DFT results

Compound & Symmetry & Functional & Logarithmic volume derivative of the magnetic moment & K [GPa] \\
\hline
SnAlPd$_4$Mn$_2$ & R-3m & r2SCAN & 0.26 & 146 \\